Q: What does r²SCAN give for the (C_{i} + N_{Si}) complex in silicon (μ_tot(q = +1) = 0 μB, μ_tot(q = 0) = 1 μB) (remark: the carrier changes its orbital on the way; such barriers missed their lab check, and real ones can be far lower)?
A: The classical capture barrier from the configuration-coordinate curves (hole capture at charge 0) is 0.00 eV and the Marcus capture barrier (hole capture at charge 0) is 0.00 eV.

Task: estimate the RPBE result for a single Cu adatom on two layers of pseudomorphic Co on Rh(111) (remark: the same calculation in r2SCAN+rVV10 missed its lab check on metal adatoms; the adatom is metastable, as it's lower once it enters or rearranges the surface; the added element's arrangement is assumed).
Answer: adsorption energy from the free atom (negative if bound) -2.523 eV

Q: What does RPBE//rev-vdW-DF2 give for CH2(ads) on CH3-precovered Ir(211) with a CH3 areal density of 8.2 × 10^14 cm⁻² (supercell area of 1.09 nm²) (remark: the same calculation in rev-vdW-DF2 missed its lab check on clean surfaces; the layer rearranges into a higher form than its reference, and a lower one may exist)?
A: The formation energy (against CH4(g) and H2(g)) is 2.18 eV and the change in adsorption energy from the clean surface (positive if weaker) is 1.74 eV.

Q: What does r2SCAN on HSE06 geometries give for the (Cu_{i} + Sn_{Si}) complex in low quartz (silicon dioxide) (charge +2, spin 1/2, about C1 symmetry, nucleus: Si with 4 O at 1.57 to 1.68 Å, 2.75 Å from the atom with the most spin) (remark: the isotropic part lacks core polarization)?
A: The isotropic ²⁹Si hyperfine coupling a is 4.61 MHz and the axial ²⁹Si hyperfine coupling b (A∥ = a + 2b) is -0.47 MHz.

Q: What does DD-r2SCAN give for the (F_{i} + P_{N}) complex in gallium(III) nitride (net spin moment: 1 μB for charge +2, 0 μB for charge +1, metastable defect configuration for charge +1) (remark: it has rearranged away from the named sites; one charge is never the lowest (negative U))?
A: The mass-weighted displacement ΔQ between the charge states (+2/+1) is 2.79 amu^½ Å and the largest displacement of an atom between the charge states (+2/+1) is 0.34 Å.

Q: What does r2SCAN ΔSCF on r2SCAN+rVV10 geometries give for an N atom (bonded to C and W) of intact adsorbed W(NtBu)2(NMe2)2 on clean β-Si3N4(0001) surface (adsorption density 0.67 nm⁻²) (remark: its lab check passed, but had no case like this; the surface is metastable, as it has a lower form; partly dissociated, with a bond stretched by over 18%; less sure, as electrons probably drifted into a level that the hole pulls down)?
A: The core-level N 1s binding energy (from the vacuum level of the adsorbate-free surface, calibrated to one measured line) is 403.28 eV, the core-level N 1s binding-energy shift (relative to the substrate's own line) is 0.64 eV and the final-state (screening) part of the N 1s shift (relative to the substrate's own line) is -1.04 eV.

Task: estimate the r²SCAN result for vacancy-compensated Tb-doped Pca2₁ Hf0.5Zr0.5O2, Tb on 6.25% of cation sites and vacancies on 1.56% of O sites (mechanically free, single Hf15Zr15Tb2O63 SQS, monodomain, long axis as 1, polarization as 3, sign of P taken from the fluorite reference) (remark: not checked against measurements).
Answer: elastic constant C11 351 GPa, elastic constant C22 381 GPa, elastic constant C33 379 GPa, elastic constant C23 125 GPa, elastic constant C13 107 GPa and elastic constant C12 138 GPa

Task: estimate the r2SCAN + one-dimensional multiphonon theory with HSE06 coupling result for Sn on Hf's site next to interstitial Li in monoclinic HfO2 in P21/c (net spin 1 μB at charge 0 and 0 μB at charge -1, in a metastable form at charge 0) (remark: one charge is never the lowest (negative U); such values missed their lab check badly, and real capture can be far faster).
Answer: direct multiphonon capture cross-section at 300 K (electron capture at charge 0) 1.6e-14 cm²

Q: What does r2SCAN+rVV10 give for the reaction Nb-O + CH3OH → Nb-OCH3 + H-O of one molecule with one Nb-O bond in glassy Nb2O5 (one representative site, d(Nb–O) = 2.05 Å, ∠Nb–O–Nb = 110°, attacked Nb bound to 7 O, leaving O to 2 Nb) (remark: this method missed its lab check on reaction energies; a learned potential made the glass; other bonds change too; the search is unsure in glasses with a metal; the attacked bond doesn't fully break)?
A: The free energy of reaction (each gas at 1 bar, 25 °C) is 0.73 eV, the free energy of reaction (each gas at 1 bar, 400 °C) is 1.51 eV and the free energy of reaction (each gas at 1 bar, 900 °C) is 2.50 eV.

Q: What does rev-vdW-DF2 give for the band of the W-C stretch of C bonded to O, two Ru and W (mixed with the W-C stretch of C bonded to O and W; one mode per cell) at the reacting site after the step W(CO)5* → W(CO)4* + CO* (earlier: W(CO)6 dissociates at its bond to CO) on clean Ru(0001) (1.0 nm² surface cell) (remark: such values missed their lab check in r2SCAN+rVV10; the product may have lower forms)?
A: The harmonic wavenumber is 438 cm-1.

Q: What does r2SCAN+rVV10 give for initially bare InP(110), after adsorbing 2.7 Cl per nm² (1.47 nm² cell) (remark: a rebuilt layer, which a real surface needn't reach; from a provisional projection)?
A: The mean ICOHP of the intact back bonds to P before the modification (surface In bonded to 1 Cl of the added atoms) is -4.62 eV and the mean ICOHP of the intact back bonds to P after the modification (surface In bonded to 1 Cl of the added atoms) is -4.60 eV.

Q: What does RPBE//rev-vdW-DF2 give for H2 on Si-terminated tetragonal WSi2(112) with 8.0 preadsorbed Cl atoms per nm² (supercell area of 1.24 nm²) (remark: the same calculation in rev-vdW-DF2 missed its lab check on clean surfaces; the surface itself rearranges; the layer has a lower arrangement that the search missed; may include a further rebuilding of the surface)?
A: The adsorption energy (negative if bound) is 0.15 eV and the change in adsorption energy from the clean surface (positive if weaker) is 0.13 eV.

Q: What does LAK with a full core hole on r2SCAN geometries give for an O atom (neighbours Zn at 1.96 Å (which has 4 O), Zn at 1.98 Å (4 O), In at 2.08 Å (5 O), In at 2.51 Å (6 O)) in In-Ga-Zn oxide (amorphous, 2:1:3 metal atomic ratio) (pristine structure from quench run 2, 1 eV line broadening, absolute energy scale set by the measured peak of ZnO) (remark: such values missed their lab check; a learned potential made the glass)?
A: The onset of the O K-edge absorption (where the cross-section reaches 0.25 Mb) is 531.42 eV, the centroid of the O K-edge absorption (over 528 to 548 eV) is 538.28 eV, the peak energy of the O K-edge absorption (1st of 3 peaks) is 533.3 eV, the peak energy of the O K-edge absorption (2nd of 3 peaks) is 538.5 eV and the peak energy of the O K-edge absorption (3rd of 3 peaks) is 546.5 eV.

Q: What does r²SCAN give for the point defect C_{i} in diniobium nitride in P-31m (host N forced off its site and replaced there by C, exposed to 1 bar CH4 + 1 bar H2, compound formation suppressed) (remark: not checked against measurements; the lowest interstitial has a host atom off its site, which may take a high barrier to reach; in the undisturbed crystal it would dissolve less, bind to vacancies more strongly and perhaps move faster; beyond the dilute limit, so only a formal value)?
A: The log10 of the solubility in C atoms per host atom (100 °C) is 0.5, the log10 of the solubility in C atoms per host atom (400 °C) is 2.7 and the log10 of the solubility in C atoms per host atom (800 °C) is 4.0.

Task: estimate the r²SCAN result for As in place of Si at the MoSi2(110) (tetragonal) / TaN(0001) (WC-type, N-terminated) coincidence interface (one solute atom per 0.71 nm², with TaN strained 2.8% and 2.5% to fit a 4:9 surface-cell match at 0.1° rotation) (remark: this method missed its lab check; an idealized interface, with no sites tried inside the TaN; the host has moments that may be an artifact; the fracture surfaces are metastable).
Answer: Rice-Wang change in the work of separation per solute atom (negative if embrittling) (solute on the MoSi2 fracture surface) -1.36 eV and change in the work of separation per area (solute on the MoSi2 fracture surface) -0.31 J/m²

Task: estimate the HSE result for the point defect Co_{Sc} in bixbyite scandia (substitutional site 8a, coordination number 6 with O ligands, mean bond length at the site 2.12 Å) (remark: less sure for a partly filled d or f shell; a charge may not be stable; the carriers may be the host's own; the host's gap may be too narrow; this method missed its lab check).
Answer: transition level above valence band (+4/+3) 0.11 eV, transition level below conduction band (+4/+3) 5.61 eV, transition level above valence band (+3/+1) 0.13 eV and transition level below conduction band (+3/+1) 5.58 eV